First-principles data

Q: What does r2SCAN give for Si occupying Ru sites at the coincidence-lattice interface of RuAl(110) against Ti-terminated TiN(111) (areal solute density 1/1.64 nm⁻², commensurate 13:21 surface cells, θ = 11.3°, ε(TiN) = 1.7%, -1.2%) (remark: not checked against measurements; an idealized interface, with no sites tried inside the TiN; the conductor would break within itself first)?
A: The impurity segregation energy to the cleaved TiN face from substitutional solution in bulk RuAl (negative favours segregation) is -0.41 eV.